DFT results

Calculations on ZrNi2Cu [I4/mmm] with GGA-PBEsol yield a lowest optical phonon at the zone centre (negative if imaginary) of 144.9 cm⁻¹.